Simulation summary

DFT (r2SCAN) predicts that Ag2NiMg6 (P-62m, No. 189) has an average Bader charge of Mg of 1.43 e, an average Bader charge of Ni of -3.55 e and an average Bader charge of Ag of -2.52 e.